formula	symmetry	system	functional	remark	ΔHf (EF = E_VBM + Eg/2) [eV]
Bi6HfO8(PO4)2	C2	Hf on Bi's site, site 4c at 0.17 0.5 0.68, in the growth that favours it most	r2SCAN with HSE06 band edges	further charges may be stable	0.66
rutile SnO2	-	substitutional hafnium on the tin site (Hf_Sn), at the defect's most favorable μ limit	r2SCAN with HSE06 band edges	-	0.33
Te2SO7	Pmn21	Sn on Te's site, in the growth that favours it most	r2SCAN+rVV10 with HSE06 band edges	further charges may be stable; The perfect crystal gains by a distortion that a defect or a carrier set off in another calculation, so it is probably unstable at 0 K, and these numbers are for the undistorted form	0.50
Ba4Bi2O	I4mm	O on Bi's site, site 2a at 0 0 0.53, in the growth that favours it most	r2SCAN+rVV10 with HSE06 band edges	-	1.04